Simulation summary

Crystal	System	Theory	Remark	Result
a-GaZnO (Ga:Zn = 1:5)	Zn atom (bonded to 4 O; 3.94 Å from the defect) at an O vacancy holding one H (charge +1; as H on metal; the missing O was bonded to 1 Ga and 3 Zn; nearest metals Ga at 1.7 Å, Zn at 2.0 Å, Zn at 2.3 Å, Zn at 2.4 Å and Zn at 3.4 Å)	HSE06 on r2SCAN geometries	such values missed their lab check; a learned potential made the glass	⁶⁷Zn quadrupole coupling C_Q (eQV_zz/h) -20.0 MHz
a-GaZnO (Ga:Zn = 1:2)	Zn atom (bonded to 4 O; 2.41 Å from the defect) at interstitial H (charge +1; as a hydroxyl; nearest metals Zn at 2.3 Å, Zn at 2.4 Å, Ga at 2.6 Å, Zn at 2.7 Å and Zn at 3.1 Å)	r²SCAN	such values missed their lab check; a learned potential made the glass; includes a lasting rearrangement of the glass	⁶⁷Zn quadrupole coupling C_Q (eQV_zz/h) -19.1 MHz; electric field gradient asymmetry parameter 0.43